DFT results

compound  symmetry  system  theory  remark  result
AuAgCl6  R-3  -  DFT (PBEsol)  without LO-TO splitting  highest optical phonon frequency at Γ 307 cm-1
tetragonal Al2 As1 In1 P2  I-4m2  -2.4% uniaxial strain along [110]  r2SCAN meta-GGA  -  lowest zone-centre optic mode frequency (negative when imaginary) 82.16 cm-1; lattice thermal conductivity at 300 K, averaged over x, y and z 31.33 W m⁻¹ K⁻¹; lattice thermal conductivity κ_⊥ (normal to c) at 300 K 36.35 W m⁻¹ K⁻¹; mean phonon thermal conductivity κ_ph at 300 K, excluding phonon-isotope scattering 31.42 W m⁻¹ K⁻¹
tetragonal Al1 Cd2 Li1 S4  I-42m  -  AM05  -  mean atomic volume 22.4 Å^3/atom
orthorhombic Hf1 Pt2 Ti1 W2  Imm2  on the lattice of HfTiNi2W2  optB86b-vdW  -  density of states within about 0.2 eV of the Fermi energy 0.918 states/eV per atom
orthorhombic Fe1 O1  Cmc21  on the lattice of MnO  r2SCAN meta-GGA  -  magnetic moment 0.00 Bohr magnetons per atom
cubic Nb1 Rh1 Si1  F-43m  -  r2SCAN meta-GGA  -  incompressibility 200 GPa
rhombohedral As2 Na4 Zn1  R-3m  -2.4% biaxial strain in the (0001) plane  PET-MAD-S 1.6 (machine-learned potential)  -  mean atomic volume 25.4 Å^3/atom
Mg2STe  I-42d  -  r2SCAN meta-GGA  without LO-TO splitting  highest optical phonon frequency at Γ 330 cm-1
monoclinic S2 Se2 Sn7 Te3  C2/m  -  DFT (PBEsol)  without LO-TO splitting  highest optical phonon frequency at Γ 178 cm-1
rhombohedral C3 Ge8 Si5  R3m  -  r2SCAN meta-GGA  -  mean atomic volume 17.8 Å^3/atom
Cd4HgSeTe4  R3m  -  r2SCAN meta-GGA  -  CBM effective mass 0.05 m_e
tetragonal Ge1 Mo1 Si1  I4mm  -  PBEsol+DMFT  -  long-time d-shell moment in the paramagnet (maximum over sites) 0.035 μ_B; max. instantaneous d moment 1.686 μ_B; m*/m_band 1.059
rhombohedral Al1 F6 Rh1  R-3  -1.5% uniaxial strain along [1-100]  r2SCAN meta-GGA  -  a 4.796 Å; c-axis lattice parameter 13.16 Å; ρ_calc 4.601 g/cm^3; average distance from each atom to its closest neighbor 1.828 Å; minimum first-shell coordination distance d_min of F 1.805 Å; largest F–ligand distance in the first coordination shell 1.982 Å
tetragonal Cu2 Hf3  I4/mmm  at 4 GPa  MS-PBEl  -  computed band gap E_g 0.00 eV
rhombohedral Na1 S2 Sc1  R-3m  on the lattice of NaAlS2  GW (G0W0 from r²SCAN)  -  computed smallest direct gap 4.089 eV
VMo3N4  P-3m1  -  HSE06 hybrid DFT  -  density of states within about 0.2 eV of the Fermi energy 0.300 states/eV per atom; Hill shear modulus 258.0 GPa; E_VRH 633.2 GPa; C11 686.0 GPa; C12 222.2 GPa; C13 207.6 GPa